Calculations on a sheet of Zr3SnS8 with GGA-PBE yield a mean in-plane Young's modulus of the sheet of 59.62 N/m.
With r²SCAN, we obtain for a two-dimensional (2D) nanosheet of GeYSbTe4 (remark: doubtful) an ionization energy of 3.6 eV.